Calculated properties

Ni5Al3Si7 in Cmmm by r²SCAN → ΔH_f -0.46 eV atom⁻¹
β-KSiH3 by r²SCAN → ΔH_f -0.18 eV atom⁻¹
V2Mo2O11 in P-1 by r2SCAN+rVV10 → ΔH_f -2.26 eV atom⁻¹
Li2BaTiS4 in I-42m by r2SCAN+rVV10 → ΔH_f -1.78 eV atom⁻¹
Ho2NiPd2Sb2 in P-4m2 by GGA-PBEsol → ΔH_f -0.88 eV atom⁻¹
MgCoGe in P4/nmm by r²SCAN → ΔH_f -0.21 eV atom⁻¹
Cs2Ag3TeBr3 in Pmm2 by r2SCAN+rVV10 → ΔH_f -0.97 eV atom⁻¹
Sn in P6/mmm, treated as non-magnetic by GGA-PBE → ΔH_f 0.04 eV atom⁻¹ [observed: Sn (grey, Fd-3m): formation enthalpy -2.09 kJ/mol (298 K, relative to white Sn)]
Ba3Te2O9 in P63/mmc by r²SCAN → ΔH_f -2.16 eV atom⁻¹
BaNi3ZnGa in P-6m2 by r²SCAN → ΔH_f -0.20 eV atom⁻¹
delafossite AgCoO2 in R-3m by r²SCAN → ΔH_f -1.00 eV atom⁻¹
Ca2Th5Si12 in P6/mmm by r2SCAN+rVV10 → ΔH_f -0.56 eV atom⁻¹
cubic Laves phase SrIr2 by r²SCAN → ΔH_f -0.33 eV atom⁻¹
Gd2CBr in R-3m by r²SCAN → ΔH_f -1.11 eV atom⁻¹
FeNiSi in Pnma, no spin by r²SCAN → ΔH_f -0.19 eV atom⁻¹
Li12Te5I2 in R-3m by r2SCAN+rVV10 → ΔH_f -1.21 eV atom⁻¹
LuBi2O4I in P4/mmm by r²SCAN → ΔH_f -2.06 eV atom⁻¹
normal spinel MgGa2O4 by r²SCAN → ΔH_f -2.37 eV atom⁻¹
Li2PbZn3Cl12 in P21/c by rev-vdW-DF2 → ΔH_f -1.29 eV atom⁻¹
ThTeF2 in R3m by r2SCAN+D4 → ΔH_f -3.31 eV atom⁻¹
CsYHgSe3 in Cmcm by r2SCAN+rVV10 → ΔH_f -1.47 eV atom⁻¹
La3Mg3Ni2Au in Pnma by r²SCAN → ΔH_f -0.37 eV atom⁻¹
Na2TiCl6 in P-31m by r2SCAN+rVV10 → ΔH_f -1.98 eV atom⁻¹
CrB-type ScSi by r²SCAN → ΔH_f -0.87 eV atom⁻¹